DFT results

According to r²SCAN+rVV10, the band of the C-C stretch of CH bonded to two C (mixed with the skeletal bend at CH bonded to two C; bend of CH bonded to two C; the 4th highest in wavenumber of 4 such; one mode per cell) at the reacting site after the step O-H* + SiPh(OMe)3 → O-SiPh(OMe)2* + MeOH on hydroxylated (101) face of α-cristobalite SiO2 with 4.9 OH nm⁻² present as single silanols (1.6 nm² per periodic cell) (remark: not checked against measurements; the product may have lower forms) has an infrared intensity per cell for polarization perpendicular to the surface of 0.3 km/mol.